| crystal | case | method | remark | E$_{slab}$+ads − E$_{slab}$ − E$_{ads}$,free [eV] |
|---|---|---|---|---|
| HCOOH on low-cristobalite SiO$_2$(101) with OSiMe3 and OH densities of 2.4 and 2.4 per nm², respectively | coverage 0.61 per nm², intact | r²SCAN+rVV10 | not checked against measurements; distant slab atoms move, so it may depend on the cell's size; one of several forms of this termination; at best metastable, as a reacted form is lower in r2SCAN+rVV10 | -0.78 |